Computed values

O6RbSbTe (P312, #149) / DFT (r2SCAN) / Sb quadrupolar coupling magnitude: 62.1 MHz / maximum antimony nuclear quadrupole resonance (NQR) frequency: 18.6 MHz / zz component of the Te electric-field-gradient tensor in its principal axis system: 3.40 ×10²¹ V/m² / η of the EFG at Te: 0.00 / zz component of the O electric-field-gradient tensor in its principal axis system: 11.0 ×10²¹ V/m² / η of the EFG at O: 0.85
In4La5Ni2 (Pbam, #55) / DFT (r2SCAN) / Bader partial charge averaged over La sites: 1.20 e / Bader partial charge averaged over Ni sites: -1.12 e / Bader partial charge averaged over In sites: -0.94 e
Au2PTl (I-42d, #122) / r2SCAN+rVV10 / E above hull: 110 meV per atom / crystal binding energy relative to isolated atoms: 3.39 eV per atom / mass density: 10.33 g cm⁻³ / energy of formation including the spin-orbit interaction: 0.010 eV per atom
Ga2Pd (Cmce, #64) / DFT (r2SCAN) / worst-axis resistivity scaling figure of merit ρ0 × λ: 18.0 ×10⁻¹⁶ Ω m²
Al2Hf3InNiRh2 (Amm2, #38) / DFT (r2SCAN) / density of states at the Fermi level with spin-orbit coupling: 0.46 per eV per atom
C15H20BrNO3 (P2_1, #4) / r2SCAN+rVV10 / splitting of the top two valence bands: 0.00 eV
titanium phosphide (P6_3/mmc, #194) / DFT (r2SCAN) / Ti 3d partial density of states at the Fermi level per eV per Ti atom: 1.33 / P 3p partial density of states at the Fermi level per eV per P atom: 0.056
C24H24Cl6Cu2N4O8 (P-1, #2) / r2SCAN+rVV10 shifted to the HSE06 gap / zero-frequency electronic refractive index: 1.68 / ε_inf: 2.81 / refractive index at 589 nm: 1.70 / long-wavelength refractive-index anisotropy: 0.242 / birefringence (λ = 589 nm): 0.263 / νd: 37
HfMg3Pt2 (Pmc2_1, #26) / DFT (r2SCAN) / Hf 5d partial density of states at the Fermi level per eV per Hf atom: 1.11 / Pt 5d partial density of states at the Fermi level per eV per Pt atom: 0.15
Cs3LiNp3S8 (R-3m, #166) / r2SCAN+rVV10 / E above hull: 37 meV per atom / crystal binding energy relative to isolated atoms: 4.62 eV per atom / mass density: 5.05 g cm⁻³
Co2Hf3Mn (P4/mmm, #123) / DFT (r2SCAN) / elastic stiffness C11: 299 GPa / elastic stiffness C12: 87.9 GPa / elastic stiffness C13: 93.8 GPa / elastic stiffness C33: 274 GPa / elastic stiffness C44: 65.6 GPa / elastic stiffness C66: 72.1 GPa
Ni2RhTi3 (P4/mmm, #123) / DFT (r2SCAN) / density of electronic states at εF: 0.85 per eV per atom
Al2MnRu3 (Cmmm, #65) / DFT (r2SCAN) (remark: metallic, and in good metals electrons carry most of the heat) / B/G: 1.71 / longitudinal wave speed cL: 6.68 km s⁻¹ / transverse sound velocity: 3.83 km s⁻¹ / Debye sound velocity vD: 4.26 km s⁻¹ / θD: 535 K / amorphous limit of the lattice thermal conductivity: 1.4 W m⁻¹ K⁻¹
PdSn8Sr2 (P4/mmm, #123) / DFT (r2SCAN) / L* (CIELAB colour): 90 / a* value: -1 / b* (CIELAB color): 3 / CIELAB chroma C*: 3
Sc6SiSn2 (P-62m, #189) / DFT (r2SCAN) / unscreened Drude plasma energy: 1.66 eV / lowest bare plasma energy over all polarisations: 1.19 eV / energy of the lowest-lying plasmon: 14.45 eV / total solar absorptance of an opaque surface: 53 % / luminous transmittance of a 10 nm thick film: 27 % / width of the photon-energy range with hyperbolic dispersion: 0.00 eV
C2CaO6V (R-3, #148) / r2SCAN+U / average Bader volume per Ca atom: 11.9 Å³ / average Bader volume per V atom: 10.3 Å³ / average Bader volume per C atom: 3.1 Å³ / average Bader volume per O atom: 13.6 Å³